Computed values

Q: What does r²SCAN give for a Ga atom (bonded to 4 O; 3.94 Å from the defect) (the lower in coupling of 2 such) at interstitial H (charge +1; as a hydroxyl; nearest metals Zn at 2.7 Å, Zn at 2.7 Å, Zn at 2.7 Å, Zn at 3.5 Å and In at 3.8 Å) in InGaZnO₄ (amorphous, low density, 5.24 g/cm³) (remark: such values missed their lab check; a learned potential made the glass)?
A: The quadrupole coupling C_Q of ⁷¹Ga is -30.2 MHz and the field-gradient asymmetry η is 0.48.

Task: estimate the optB88-vdW//r2SCAN+rVV10 result for the reaction O-H* + SiMe3Cl → O-SiMe3* + HCl (SiMe3Cl = chlorotrimethylsilane) on methylated amorphous SiO₂ with 2.8 Si-CH₃/nm² and 1.4 OH/nm² (model of SiOCH) (slab cell with a surface area of 1.45 nm²) (remark: not checked against measurements; one patch of a glass that a learned potential made; the slab may have a lower form).
Answer: reaction energy (from the separated reactants to the adsorbed products) -0.83 eV, reaction energy (from the separated reactants to the separated products) -0.42 eV and desorption energy of the gaseous product 0.41 eV